Computed values

Compound & Symmetry & Case & Functional & Frequency of the lowest Γ-point optical mode (negative values denote imaginary frequencies) [1/cm] \\
\hline
Ca$_3$In$_4$Al$_2$ & No. 12 & - & PET-MAD-S 1.6 (machine-learned potential) & 43.10 \\
CdGeN$_2$ & No. 166 & - & DFT-PBEsol & 75.49 \\
SnPt$_2$O$_6$ & No. 12 & - & SevenNet-l3i5+D3(BJ) (machine-learned potential) & 63.70 \\
C10H12P2 & P-1 & - & r2SCAN+D3(BJ) & 44.75 \\
KScTe4 & P4/nbm & - & DFT-PBEsol & 49.86 \\
S & No. 139 & P = 1 GPa & DFT (LDA) & 198.0 \\
Cs$_2$HgF$_6$ & No. 225 & - & PET-MAD-S 1.6 (machine-learned potential) & 66.24 \\
Ag2AuAl & P4/mmm & - & SOGGA & 81.49 \\
VCo$_5$Al$_2$ & No. 166 & - & MACE-MPA-0 (machine-learned potential) & 115.4 \\
BaPdAgGa & No. 160 & - & SevenNet-0 (machine-learned potential) & 53.87 \\
W$_2$RuPt$_9$ & No. 123 & - & DFT-PBEsol & 61.24 \\
Y$_3$FeGa$_5$ & No. 189 & - & DFT-PBEsol & 97.52 \\
PdAu$_2$Al$_4$ & No. 166 & - & DFT-PBEsol & 72.63 \\
LuFeC$_2$ & No. 129 & - & DFT-PBEsol & 93.35 \\
CdBeTiSe$_4$ & No. 82 & - & PET-MAD-S 1.6 (machine-learned potential) & 58.45 \\
CsIn2P & I41/amd & - & MACE-MPA-0 (machine-learned potential) & -135.8 \\